Simulation summary

DFT-HSE06 run on an N vacancy with added 2 F near the interface of SiO2 on the polar faces of GaN, 1.3 Å into the GaN from interface 1, the Ga face, (0001), of GaN against SiO2 (remark: one site in one model; the defect moves or rebonds away from this site; includes a wider rearrangement of the stack; not checked against measurements) finished: binding energy (positive if bound) relative to 2 separate atoms of interstitial F 4.9 Å into the GaN (Fermi level at the CBM of GaN) = 5.31 eV